## SnVO$_4$ (Cmmm)
spin-polarised G₀W₀@HSE06 (with r2SCAN+U's spin-orbit coupling added) results
conduction band edge spin splitting (HSE06+G0W0 with SOC): 0.62 eV
G0W0(HSE06) quasiparticle gap including SOC: 2.80 eV
energy of the lowest unoccupied d state above the CBM (G0W0 on HSE06, with SOC): 0.00 eV

## Ca$_2$ZnSn$_3$ (P6$_3$/mmc), (10$\bar{1}$4)-oriented surface
r²SCAN results
surface energy γ: 0.68 J/m2